DFT results

crystal, space group, system, functional, remark, energy difference ΔE with respect to the P4mm phase [meV atom⁻¹]
cubic PbTiO3, "Pm-3m, no. 221", initial space group: Pm-3m, revPBE, doubtful: it includes the strain energy of another functional's geometry, 36.97
orthorhombic SrTiO3, "Amm2, no. 38", -, revPBE, doubtful: it includes the strain energy of another functional's geometry, -0.61
cubic BaTiO3, -, -, PBE, -, 11.88
CuPt-ordered InAs0.5Sb0.5, -, -, PBEsol+D3(BJ), doubtful: it includes the strain energy of another functional's geometry, -56.54
cubic Ba2ZrTiO6, "Fm-3m, no. 225", -, PW91, doubtful: it includes the strain energy of another functional's geometry, 5.10
orthorhombic CaTiO3, "Amm2, no. 38", -, rigid-ion Morse (force field), -, 0.00
2H delafossite CuInO2, -, -, r2SCAN+rVV10, doubtful: it includes the strain energy of another functional's geometry, -466.7
cubic perovskite PbZrO3, -, initial space group: Pm-3m, PBE, -, 38.23